DFT results

formula  space group  system  functional  remark  result
isolated Cl atom on a suspended pristine bilayer of hexagonal SiO₂  -  -  r²SCAN+rVV10  r2SCAN+rVV10 missed the one such barrier measured  E(TS) − E(sheet) − E(free atom) for passage through the sheet 0.42 eV; energy relative to ½ Cl2 (at the transition state for passing through) 1.71 eV
bare zinc-blende ZnS(110)  -  recoil ejection of S from the surface, kick along the outward normal to the S atom, which has 3 S-Zn bonds to the surface and lies 0.01 Å below the highest atom, 1.22 nm² cell at 0 K  DFT-r2SCAN  not checked against measurements  energy required to fully detach neutral S without re-optimisation of any atomic positions 6.72 eV
a free-standing (011) film of 4 cation layers cut from polar orthorhombic (Pca21) Hf0.5Zr0.5O2  -  polar axis c, Hf and Zr in alternate planes, bare  PBEsol on r²SCAN+rVV10 geometries  not checked against measurements; it may have no barrier to the lower form; only metastable  vacuum level offset ΔE_vac (positive polar face minus negative polar face) -0.45 eV
CH₄(ads) on surface-fluorinated monoclinic-phase ZrO₂(-111) with 18.0 F per 100 Å²  -  not dissociated, surface concentration 0.75E14 cm-2  RPBE-D3//r²SCAN+rVV10  not checked against measurements; the surface is metastable, as it has a lower form  adsorbate binding energy Eb (more negative = stronger binding) -0.17 eV
CHC adsorbed on Co/Si-terminated CoSi2(110)  -  -  RPBE//rev-vdW-DF2  the same calculation in rev-vdW-DF2 missed its lab check  reaction energy of formation from gaseous CH₄ and gaseous H₂ 3.74 eV
SiO₂-covered Si(001) (model #2)  -  O atom (bonded to 2 Si at 1.66 to 1.69 Å with an angle of 137°; 1.7 Å from the defect's centre; 1.3 Å into the Si from the interface) at a Si dangling bond (backed by two O and one Si) (charge +1; at the interface) in a stack  PBEsol ΔSCF on HSE06 geometries  atoms' shifts narrowly missed their lab check; one small model of the interface; the defect has rebonded away from its first site; includes this model's interface dipole  O 1s core-level shift with respect to the mean binding energy in the interior of a-SiO₂ without the defect -0.97 eV; initial-state component of the O 1s binding-energy shift, referenced to the average peak position inside the pristine a-SiO₂ 0.62 eV; core-hole screening part of the oxygen 1s XPS peak shift from the mean position inside the defect-free amorphous SiO₂ layer -1.59 eV
elemental silicon-I  -  (Hᵢ + Cᵢ) complex, charge +1, Cs symmetry, local vibrational mode: the 3rd highest of 7, a bend or wag of H across its bond to C  HSE06 at r²SCAN's lattice  -  harmonic vibrational frequency (64-site supercell, single k-point) 978 cm^-1
rutile SnO2  P42/mnm  Ti on Sn's site, charge +1, spin 1/2, about C2v symmetry, nucleus: Ti with 6 O at 1.85 to 2.21 Å, part of the defect, 2.21 Å from the atom with the most spin  r²SCAN on HSE06 geometries  -  Voronoi spin population of the atom -0.023 electrons
the fcc Cu(111) / 4 atomic planes of fcc Al(111) / fcc Cu(111) junction  -  listed from the bottom up, matched at 9:7:9 surface cells, strained by up to 1%, each crystal's close-packed rows turned from the last one's by 19° then 19°, the two leads aligned  LAK + Landauer transport  the same calculation in r2SCAN missed its lab check on sharp joins of pure metals; an idealized interface  specific resistance 0.247 fΩ m²; average probability of electron reflection 21.6 %; area-normalized Landauer conductance 0.8757 ×10¹⁵ S/m²
single Ga atom on free-standing graphene with a 3-atom vacancy cluster (trivacancy)  -  -  RPBE on r²SCAN+rVV10 geometries  the same calculation in r2SCAN+rVV10 missed its lab check; the path didn't fully converge  saddle-point energy for passing through, measured from the free-atom limit -2.33 eV; ETS for penetration vs. adatom on the pristine sheet -1.85 eV
the gas-phase dissociation [AlH3]2 → AlH3 + AlH3  -  -  ωB97M-V//ωB97X-D3(BJ)  not checked against measurements  bond dissociation energy (BDE) at 0 K 1.39 eV
the reactant complex of the gas-phase protolysis Cu(acac)2 + CH3OH → Cu(CH3O)(acac) + Hacac  -  doublet; Hacac: acetylacetone (enol), acac: acetylacetonate  ωB97X-D3(BJ)  -  ΔS(298 K, 1 bar) relative to separated reactants -138.0 J/(mol K); sum of Hirshfeld atomic charges Σq over the fragment from reactant 1 -0.05 e; Nα − Nβ on the first reactant fragment 1.00
amorphous SiO₂ with a methylated surface, used as a model of SiOCH, having 2.8 Si-CH₃ and 1.4 OH per square nanometer  -  reaction O-H* + HfCp2Cl2 → O-Hf(C5H5)2Cl* + HCl (HfCp2Cl2 = dichlorobis(cyclopentadienyl)hafnium), 1.45 nm² slab cell, gas phase at 10 Pa  transition-state theory on ωB97M-V//r²SCAN+rVV10  not checked against measurements; one patch of a glass that a learned potential made; the slab may have a lower form  Ea,des of the gaseous product at 250 °C (Arrhenius) 0.35 eV; base-10 logarithm of the product desorption rate constant in s⁻¹ at 250 °C 11.8
metallic silver  Fm-3m, No. 225  Ta_Ag at the (111) intrinsic stacking fault  DFT-r2SCAN  not checked against measurements  segregation energy at the site closest to the fault plane (negative = bound) 0.069 eV; ΔE_seg (most favorable site near the fault, negative = segregation favored) 0.009 eV
second transition state in the aqueous cleavage of the Si-N bond of Si(NH2)3-N(SiH3)2 (a cluster model of silicon nitride) by acid hydrolysis with H3O⁺  -  3 further explicit waters, etchant at 1 mol/L, associative path; at this point: 3 H transfers  B3LYP-D4/C-PCM  -  length of the Si–N bond to the leaving group 1.768 angstrom; imaginary frequency magnitude 482 cm^-1
amorphous TiO₂ film surface with an areal OH density of 4.1/nm²  -  reaction [C2H5O]* + MoO2Cl2 → Cl* + [C2H5O]MoO2Cl at a full inhibitor layer of ethanol (bound by EtOH + OH* → C2H5O* + H2O; 4.1 per nm²), 1.46 nm² slab cell, gas phase at 10 Pa  transition-state theory on optB88-vdW//r²SCAN+rVV10  not checked against measurements; in the adsorbed product the ligand only bridges to the surface; one patch of a glass that a learned potential made; with estimated vibrations  Ea,des of the gaseous product at 400 °C (Arrhenius) 1.03 eV; base-10 logarithm of the product desorption rate constant in s⁻¹ at 400 °C 11.3
Pd (111) surface, no adsorbates  -  etch step CH3F(g) → CH3 (on 1 Pd) + F (on 3 Pd) (CH3F breaking its C-F bond), 1.05 nm² supercell  transition-state theory on RPBE//r²SCAN+rVV10  not checked against measurements; its electronic state is in doubt  common logarithm of the reaction frequency per free site in s⁻¹ at 25 °C, gas supplied at 1 Torr -31.5; common logarithm of the reaction frequency per free site in s⁻¹ at 250 °C, gas supplied at 1 Torr -16.5; common logarithm of the reaction frequency per free site in s⁻¹ at 600 °C, gas supplied at 1 Torr -8.2
the gas-phase reaction PbEt4 → PbHEt3 + C2H4  -  -  PBE0-D3(BJ)  not checked against measurements  reaction enthalpy at 298 K 112.6 kJ mol⁻¹; entropy of reaction at 298 K and 1 bar 132 J/(mol K)
reaction of adsorbed MoH with adsorbed H to give adsorbed Mo and adsorbed H₂ on the (111) surface of molybdenum  -  -  RPBE//rev-vdW-DF2  this method puts whole depositions too far uphill  energy change of the surface reaction, each species adsorbed on its own 0.98 eV
a-InGaZnO₄ model prepared by cooling at 270 K/ps  -  Zn atom (bonded to 4 O; 3.11 Å from the defect) at interstitial H (charge -1; as a hydroxyl; nearest metals Ga at 2.4 Å, In at 2.5 Å, Zn at 2.6 Å, In at 2.7 Å and Zn at 2.7 Å)  HSE06 on r²SCAN geometries  such values missed their lab check; a learned potential made the glass; it may ionize in a larger cell; metals trap two of the electrons, and in HSE06 such forms are almost never as stable as charge +1; includes a lasting rearrangement of the glass  ⁶⁷Zn quadrupolar coupling constant C_Q -17.0 MHz
Al–I bond cleavage in Al(N(CH₃)₂)3I* to give Al(N(CH₃)₂)3* and I* on the Al-terminated (110) surface of Al₃Ti  -  -  RPBE//rev-vdW-DF2  this method puts whole depositions too far uphill  energy change of the surface reaction, each species adsorbed on its own -0.67 eV
monomeric TMA on germanium(100)-(2×1) with one H atom on each dimer atom  -  not dissociated, surface concentration 0.78E14 cm-2  RPBE-D3//r²SCAN+rVV10  not checked against measurements; counts from the monomer, though the vapour can be largely dimers  adsorbate binding energy Eb (more negative = stronger binding) -0.50 eV
aqueous cleavage of the In-O bond of In(OH)2(H2O)-OSn(OH)3 (a cluster model of an oxide of In, Ga, Zn or Sn, such as IGZO or ITO) by oxalic acid  -  3 extra explicit H2O, [etchant] = 1 M, incoming ligand coordinates to the metal first  PBE0-D3(BJ)/SMD//B3LYP-D4  this method missed its lab check; the change with temperature is unreliable; the metal has fewer neighbors than in many solids, so may react far more easily than its film; the metal may hold too few waters; ωB97M-V's barriers on metals are below measured ones; forms with a further bridge, which can be much lower, were left out  log10 of the per-bond transition state theory rate in s⁻¹ at 80 °C in 1 M etchant 5.7
perovskite BaTiO3 with 3 Zr for Ti in 8 formula units  -  one quasi-random cell, stress-free, space group Cm, pseudocubic axes a ≤ b ≤ c  DFT (LDA)  not checked against measurements  unit-cell dimension a 4.002 angstrom; lattice parameter b 4.052 angstrom; lattice parameter c 4.052 angstrom; volume per f.u. 65.72 Å^3; average bond angle at the anions bridging octahedra 174.1 deg; greatest deviation of any interaxial angle from 90° 0.2 deg